GGA-PBEsol predicts that rhombohedral strontium nitride bromide (Sr2NBr) in R3m has a calculated band gap Eg of 1.86 eV.
HSE predicts that tetragonal Ti2ZrZn3 in P4/mmm (at the lattice parameters of Ti2NbZn3) has a calculated band gap Eg of 0.00 eV.
PBEsol+D3(BJ) predicts that BaAuSn in P63/mmc (+0.75% biaxial strain in the (11-20) plane) has a calculated band gap Eg of 0.00 eV.
SCAN gives rhombohedral YGaSe2 in R-3m a calculated band gap Eg of 0.93 eV.
r²SCAN+SOC predicts that rhombohedral ordered AlP0.4As0.2Sb0.4 in R3m has a calculated band gap Eg of 0.59 eV.
GGA-PBEsol gives Ti4SiC2As in P-6m2 a calculated band gap Eg of 0.00 eV.
r²SCAN predicts that rhombohedral Hf2V3Rh in R-3m has a calculated band gap Eg of 0.00 eV.
HSE06+D3(BJ) gives monoclinic SnWMoS6 in Cm (+2% strain along the [010] axis, no transverse cell relaxation) a calculated band gap Eg of 0.92 eV.
DFT-LDA predicts that orthorhombic ordered ZnS0.25Se0.5Te0.25 in Pmm2 has a calculated band gap Eg of 1.04 eV.
HSE gives orthorhombic ordered In0.5Ga0.5P in Pmn21 a calculated band gap Eg of 1.75 eV. In experiments on In0.5Ga0.5P (alloy, F-43m), the band gap is 1.98 eV.
HSE predicts that CsKRb2Li4Te4 in I4mm (+1.5% biaxial strain in the (001) plane) has a calculated band gap Eg of 3.07 eV.
HISS gives monoclinic Ta2NbCN2 in Pm a calculated band gap Eg of 0.00 eV.
HSE gives BaPtCu in P-6m2 (on the lattice of BaPtZn) a calculated band gap Eg of 0.00 eV.
GGA-PBEsol predicts that Cs5H4F in R-3m has a calculated band gap Eg of 2.31 eV.
HSE predicts that rhombohedral ordered ZnHf0.5Ti0.5O3 in R3 has a calculated band gap Eg of 4.87 eV.
r²SCAN predicts that rhombohedral Cs3TlF4 in R3m ((0001)-plane biaxial strain: +2%, cell clamped out of plane) has a calculated band gap Eg of 4.57 eV.